amorphous oxide with a metal composition of In:Ga:Zn = 2:1:1, O atom (bonded to 1 In, 1 Ga and 2 Zn; 2.83 Å from the defect) at an O vacancy holding one H (charge +1; as H on metal; the missing O was bonded to 3 In and 1 Zn; nearest metals In at 2.0 Å, Zn at 2.0 Å, In at 2.3 Å, In at 2.4 Å and Ga at 3.2 Å); r²SCAN (remark: such values missed their lab check; a learned potential made the glass); electric quadrupole coupling constant C_Q of the O-17 nucleus: 4.05 MHz; EFG asymmetry parameter η: 0.59